Computed values

bare W(110) slab, AlCl3 adsorbed, slab cell with a surface area of 1.13 nm² | r2SCAN+rVV10 | shortest distance from the molecule's Al to the surface's W 2.70 Å | shortest distance from the molecule's Cl to the surface's W 2.57 Å | elongation of the molecule's most stretched Al-Cl bond on adsorption 10 % | net Bader charge of the adsorbed molecule -0.32 e